| Compound | Case | Method | Remark | Decadic logarithm of the uptake rate ratio r(Ru(0001))/r(SiOCH) at 250 °C | Decadic logarithm of the uptake rate ratio r(Ru(0001))/r(SiOCH) at 350 °C |
|---|---|---|---|---|---|
| bare Ru(0001) versus methylated amorphous SiO2 (SiOCH model) with 2.8 Si-CH3 per nm² and 1.4 OH per nm² | initial uptake of bis(cyclopentadienyl)ruthenium after the inhibitor trimethoxy(propyl)silane (100 Pa; a layer with a one-molecule gap in each cell wherever it stays), P_prec = 10 Pa | transition-state theory on optB88-vdW//r2SCAN+rVV10 (no better than guessing on published processes) | r2SCAN+rVV10 missed its lab check on sticking probabilities; first steps on ideal surfaces, not a film's selectivity; one patch of a glass that a learned potential made; the slab may have a lower form; this approach missed its lab check on selectivity; uptake on Ru(0001) is rough; uptake on SiOCH may be too low | 13.3 | 10.6 |